amorphous InGaZnO$_4$ quenched at 270 K/ps, O atom (bonded to 2 Ga and 1 Zn; 2.86 Å from the defect) at an O vacancy holding one H (charge +1; as H on metal; the missing O was bonded to 2 In and 2 Zn; nearest metals Zn at 1.8 Å, Zn at 1.8 Å, In at 2.6 Å, In at 2.7 Å and Ga at 2.8 Å)
functional: r²SCAN
remark: such values missed their lab check; a learned potential made the glass
oxygen-17 quadrupolar coupling C_Q: 4.64 MHz
asymmetry parameter of the nuclear quadrupole interaction: 0.30